gas-phase conversion of SiCl2F2 to SiClF3 via protonolysis by HF with release of HCl by PW6B95-D3(BJ)//ωB97X-D3(BJ) => ΔrH(298 K) -54.2 kJ mol⁻¹
bare wurtzite ZnO(10-10), C atom (in C2H5S; bonded to 2 H, C and S) of reacted EtSH (split into C2H5S (on Zn) and H (on O)), coverage 0.75 per nm² by r²SCAN+rVV10 (remark: other products may be lower) => C–H bond length 1.09 Å, C–C bond length 1.52 Å, C–S bond length 1.83 Å, height above the topmost non-hydrogen atom of the adsorbate-free surface 3.1 Å
Si2Ti (Fddd), Cr(i) by RPBE on r²SCAN geometries (remark: not checked against measurements) => E_sol(Cr) vs. bulk Cr 2.68 eV
transition state of the gas-phase protolysis MoO2F2 + (CH3)2NNH2 → MoO2(CH3N(CH3)NH)F + HF, reaction path with 2S+1 = 1 by ωB97X-D3(BJ) => r(Mo–F) for the bond being broken 2.35 Å, order of the breaking molybdenum-fluorine bond from Mayer analysis 0.30, r(H–N) for the bond being broken 1.28 Å, order of the breaking hydrogen-nitrogen bond from Mayer analysis 0.42, Mo-N distance (forming bond) 2.08 Å, Mo–N Mayer bond order (forming bond) 0.87
B1 MgO, Cu(i), q = +2, spin S = 1/2 by r²SCAN => on-site IFC of Cu (softest axis) 12.1 eV/Å², on-site force constant of Cu along the intermediate principal axis 15.9 eV/Å², on-site spring constant k_max of copper in the direction of greatest stiffness 35.7 eV/Å²
WCl6* → WCl5* + Cl* on Si-terminated tetragonal WSi2(112) with 6.4 Cl/nm² preadsorbed, supercell area of 1.24 nm² by harmonic transition-state theory on r²SCAN+rVV10//rev-vdW-DF2 (remark: the same calculation in rev-vdW-DF2 missed its lab check on clean surfaces' barriers; the surface itself rearranges; it may split as it lands; a ligand has nearly left the adsorbed molecule; the layer has a lower arrangement that the search missed; the barrier may be too high, as the path starts above the reactants' lowest state; the layer rearranges into a higher form than its reference, and a lower one may exist; may include a further rebuilding of the surface; may be too fast, as any rise to the separated fragments isn't counted) => log10 of the rate constant of the forward reaction in s⁻¹ at 200 °C 9.6, log10 of the rate constant of the forward reaction in s⁻¹ at 300 °C 10.1, log10 of the rate constant of the forward reaction in s⁻¹ at 400 °C 10.4
hydroxylated α-Al2O3(0001) with a bridging OH density of 15.3 nm⁻², loss peak (mostly the symmetric C-H stretch of CH3 bonded to N) in the infrared difference spectrum (after less before, reacting groups only, field normal to the surface, 20 cm-1 line width) of the step O-H* + O-SiMe2(NMe2)* → (O)2SiMe2* + HNMe2 (earlier: SiMe2(NMe2)2 binds at O-H and loses NMe2 as HNMe2), 1.4 nm² surface cell by r²SCAN+rVV10 (remark: such values missed their lab check in r2SCAN+rVV10; the product may have lower forms) => harmonic frequency ω 2941 cm⁻¹
TaN(111)(Ta-terminated)/ZrO2(001)/TaN(111)(Ta-terminated) supercell in short circuit, with ZrO2 in the monoclinic P21/c phase, 8 cation planes thick, clamped to the polar phase's lattice, twofold axis a along the polar phase's long axis, rock-salt TaN strained to fit the film, abrupt single-domain model by TASK on r²SCAN+rVV10 geometries (remark: not checked against measurements) => magnitude of the normal component of the electric field within the film 0.0 MV/cm
reactant complex of the gas-phase protolysis TaH3Cp2 + CH3C(O)OH → TaH2(CH3C(O)O)Cp2 + H2, spin multiplicity 1 by PW6B95-D3(BJ)//ωB97X-D3(BJ) (remark: not checked against measurements) => H − H(separated reactants) at 298 K -37.2 kJ mol⁻¹
c-BN, Co(B), 1×10^20 uncharged defects per cm³, each with 2 unpaired electrons by HSE06 (partly with r²SCAN force constants) + T-matrix and Boltzmann transport (remark: the same calculation in r2SCAN missed its lab check; leaves out scattering by the defect's spin or reorientation; rough, as its electronic state depends on the k-points; the force constants are rough) => average inverse relaxation time for phonon-defect scattering at 3 THz (force-constant change ΔK only) 1.7 ns⁻¹, average inverse relaxation time for phonon-defect scattering at 4 THz (force-constant change ΔK only) 6.9 ns⁻¹, average inverse relaxation time for phonon-defect scattering at 6 THz (force-constant change ΔK only) 100 ns⁻¹, average inverse relaxation time for phonon-defect scattering at 8 THz (force-constant change ΔK only) 360 ns⁻¹, average inverse relaxation time for phonon-defect scattering at 12 THz (force-constant change ΔK only) 200 ns⁻¹, average inverse relaxation time for phonon-defect scattering at 16 THz (force-constant change ΔK only) 130 ns⁻¹
wurtzite GaN (P63mc), Zn on Ga's site next to a vacancy of N, charge 0, atom: Zn with 3 N at 1.97 Å, part of the defect by PBEsol ΔSCF on r²SCAN geometries (remark: such values missed their lab check, which had only other elements) => Zn 2p core-level shift with respect to Zn_Ga in the -1 charge state 1.04 eV
monoclinic O2Zr, (Y(Zr) + Si(Zr)) complex, charge -1, C1 symmetry, local vibrational mode: the 2nd highest of 3 by r²SCAN (remark: its lab check passed, but had no case like this) => harmonic frequency ω 906 cm⁻¹, ω_harm (defect ²⁸Si → ³⁰Si) 898 cm⁻¹, harmonic LVM frequency with one ¹⁶O located 1.64 Å from the defect Si replaced by ¹⁸O 880 cm⁻¹
H abstraction from BH3* forming BH2* and H* on Mo(110) functionalized with 2.3 acac per nm², 1.75 nm² cell, acac: acetylacetonate by optB88-vdW//rev-vdW-DF2 (remark: the same calculation in rev-vdW-DF2 missed its lab check on clean surfaces' barriers; the layer has a lower arrangement that the search missed; the barrier may be too high, as the path starts above the reactants' lowest state; any barrier to entering the layer is left out) => apparent activation barrier, referenced to the gas-phase reactant -2.11 eV
ordered Ga0.5Al0.5Sb (P-4m2), vanadium substituting for Ga, atomically ordered alloy by r²SCAN+rVV10 with HSE06 band edges (remark: a further charge may be stable; this method missed its lab check) => q_max (stable charge states) 0.00 e, lowest value of q among the stable charge states -1 e
a-SiO2 (4.1 OH/nm²), band of the O-H stretch of weakly hydrogen-bonded OH bonded to Si (one mode per cell) at the reacting site before the step O-H* + (O)2Hf(C5H5)(NMe2)* → (O)3Hf(C5H5)* + HNMe2 (earlier: HfCp(NMe2)3 binds at O-H and loses NMe2 as HNMe2, then the grafted group loses NMe2 as HNMe2 to another O-H), 1.5 nm² surface cell by r²SCAN+rVV10 (remark: not checked against measurements; one small patch, and a learned potential made the glass) => per-cell infrared absorption intensity for light polarized normal to the surface 0.2 km/mol
Si-Si bond cleavage in Si(OH)3-SiH(SiH3)2 (a cluster model of silicon) by F⁻ in aqueous solution, associative pathway, 3 additional explicit waters, etchant concentration 1 mol/L by ωB97M-V/SMD//B3LYP-D4 (remark: this method missed its lab check) => overall free-energy barrier ΔG‡ (25 °C, largest climb from the reactants or any earlier minimum) 37.4 kJ mol⁻¹, log10 k (Eyring, per bond, k in s⁻¹, 25 °C, 1 M etchant) 6.2, log_10 of the second-order transition-state theory rate constant per bond in M⁻¹ s⁻¹ (25 °C, dilute limit) 6.2